First-principles data

According to GGA-PBEsol, a neutral vacancy on the I sublattice (site 4 of 4) in TlAlI4 [P2_1/c, no. 14] (24 atoms/cell) (remark: doubtful) has a calculated largest gap near EF of 1.256 eV.